| compound | space group | theory | result |
|---|---|---|---|
| InScN | P4/nmm | r²SCAN+rVV10 | formation enthalpy -1.3 eV/atom |
| MnCaSiO5 | C2/c | r²SCAN+U | crystal density 3.88 g/cm³; energy above the lowest-energy combination of other phases 5 meV/atom |